DFT results

The coherent (111) twin boundary in cubic AlSb (F-43m) (rotation twin, 2% biaxial tensile strain in the plane) was studied in LDA on r2SCAN geometries (remark: not checked against measurements), where its fault energy equals 15.5 mJ/m².

The three-layer (111) twin lamella in cubic BeSe (F-43m) (for the pair of bounding faces) was studied in LDA on r2SCAN geometries (remark: not checked against measurements), where its fault energy equals 22.5 mJ/m².

The (111) lamella of four hexagonal-stacked layers in cubic CdS (F-43m) (for the pair of bounding faces) was studied in HSE06 on r2SCAN geometries (remark: not checked against measurements), where its fault energy equals -22.5 mJ/m².

Within LDA on r2SCAN geometries, the (0001) intrinsic stacking fault with ...ABABCBCB... stacking in hexagonal Zn (P63/mmc) (remark: not checked against measurements) is found to have a fault energy of 51.8 mJ/m².